Computed values

When the (11-20) face of Li2HfF6 [P-31m, no. 162] (film 10.1 angstroms in thickness) is calculated with DFT (PBE), the calculated band gap Eg is 4.78 eV. We ran DFT (PBE) on InAlO3 [R3c, no. 161] (remark: doubtful) and found that its directional harmonic mean hole mass ⟨1/mh*⟩⁻¹ is 2.684 m₀. We ran DFT (PBEsol) on Rb2SbBr6 [Fm-3m, no. 225] (remark: doubtful) and found that its density of states N(E) averaged over approximately EF ± 0.4 eV is 0.234 states/eV per atom. We ran DFT-LDA on Zn5S4Te [I-4m2, no. 119] and found that its cell volume per atom is 20.2 Å^3/atom. When tantalum at the niobium position (Ta_Nb) in NbMoN2 [Pmm2, no. 25] (1/8 substitution) is calculated with DFT (r2SCAN), the a is 2.856 Å, the b is 2.907 Å, the length of lattice vector c is 5.034 Å, the average distance from the dopant site to its 6 nearest neighbors is 2.190 Å and the atomic volume change ΔΩ/Ω0 is -0.018 %. When the (100) surface of Ru2PAs [Pmn21] (4.8 Å film) is calculated with DFT (PBE) (remark: doubtful: it includes the strain energy of another functional's geometry), the surface energy per unit area is 1.52 J/m2. When the (010) face of Hf2TiC3 [Immm, no. 71] (film 9.0 angstroms in thickness) is calculated with DFT (PBEsol), the ⟨dNN⟩ is 2.202 Å, the distance between the top and bottom atomic planes of the slab is 6.832 Å and the minimum atomic pair distance r_min is 2.121 Å. We ran PET-OMAD-S (machine-learned potential) on Sb4AsPS4 [Cm, no. 8] and found that its heat of formation is -0.18 eV/atom.